Compound & Case & Method & Remark & Average length of the stretching bonds [angstrom] & Cartesian force constant of the bonded pair projected onto the bond axis [eV/Å²] \\
\hline
α-cristobalite SiO2(101) with 4.9 single silanols per nm² & band of the antisymmetric Hf-Cl stretch of Cl bonded to Hf (one mode per cell) at the reacting site after the step Mg-O-H* + HfCl4 → Mg-O-HfCl3* + HCl (earlier: MgCp2 binds at O-H and loses Cp as CpH, then H2O replaces the grafted group's Cp with OH, releasing CpH), 1.6 nm² cell & r²SCAN+rVV10 & the product may have lower forms & 2.333 & 15.2 \\